DFT results

TiN(111) with a full monolayer of O at the next-layer N lattice sites and 1/3 ML H bonded to O, reaction O-H* + HfCp(NMe2)3 → O-Hf(C5H5)(NMe2)2* + HNMe2 (with further changes of bonds; HfCp(NMe2)3 = (cyclopentadienyl)tris(dimethylamido)hafnium), cell footprint 0.93 nm², gas pressure set to 10 Pa
functional: transition-state theory on r2SCAN+rVV10
remark: this method missed its lab check on sticking probabilities; an upper limit; crowded by its periodic images; no saddle was found; other bonds change too
log10 of the net turnover frequency in s⁻¹ at 150 °C, neglecting competing reactions: 4.1
log10 of the net turnover frequency in s⁻¹ at 250 °C, neglecting competing reactions: 4.1
log10 of the net turnover frequency in s⁻¹ at 350 °C, neglecting competing reactions: 4.0
log10 of the net turnover frequency in s⁻¹ at 450 °C, neglecting competing reactions: 4.0

clean Ru(0001), reaction Ti(NMe2)4 → C8H23N4Ti* + H* (by C-H scission; Ti(NMe2)4 = tetrakis(dimethylamido)titanium) at a full inhibitor layer of acetic acid (bound by AcOH → C2H3O2* + ½ H2; 7.6 per nm²), cell footprint 1.57 nm², gas pressure set to 10 Pa
functional: transition-state theory on rev-vdW-DF2//r2SCAN+rVV10
remark: not checked against measurements; from a constrained structure, not a true saddle; the final products' energy is unknown; the inhibitors move aside, over an unknown barrier; with estimated vibrations
log10 of the net turnover frequency in s⁻¹ at 150 °C, neglecting competing reactions: -51.0
log10 of the net turnover frequency in s⁻¹ at 250 °C, neglecting competing reactions: -42.6
log10 of the net turnover frequency in s⁻¹ at 350 °C, neglecting competing reactions: -36.8